Computed values

DFT (r2SCAN) run on Zr7S8 (space group Fm-3m) finished: density = 5.32 g/cm³, cohesive energy = 5.91 eV/atom, states at Fermi level = 0.612 per eV per atom
DFT (r2SCAN) run on BaS8 (space group C2/c) finished: density = 2.47 g/cm³, energy above competing phases = 49 meV/atom, cohesive energy = 3.37 eV/atom
DFT (r2SCAN) run on Mo₂LaTlO₈ (space group I4̄) finished: bulk modulus = 73 GPa
perturbation theory (r2SCAN) run on BiSbTe3 (space group R3m) finished: electronic permittivity, as AMSET was given it = 29.5